Computed values

crystal	case	method	remark	result
one S atom on free-standing monolayer 1H-WS2 with two S vacancies, one in each face and as close as they can be	transition-state structure for through-plane transport	r²SCAN+rVV10	bonds of the sheet break open; changing places with one of the sheet's atoms may be far easier	distance along the surface normal from the sheet mid-plane 0.00 Å; q_Bader(S) -0.89 e; local moment of S in the PAW sphere 0.09 μB; minimum S(guest)–W(sheet) distance 2.21 Å; max. atomic displacement (sheet) 0.57 Å; sheet distortion energy ΔE_dist 4.29 eV
single S atom with free-standing graphene containing one Stone-Wales defect	at the landing position	r²SCAN+rVV10	bonds of the sheet break open; new bonds form within the sheet; the atom heals the defect	distance along the surface normal from the sheet mid-plane 1.98 Å; q_Bader(S) -0.11 e; local moment of S in the PAW sphere 0.00 μB; minimum S(guest)–C(sheet) distance 1.90 Å; max. atomic displacement (sheet) 1.21 Å; total magnetization 0.00 μB